Computed values

Calculations on Bi$_2$NiCoO$_6$ [P2$_1$/c, #14] with r²SCAN+U yield a site moments (Ni) of 1.63 μB.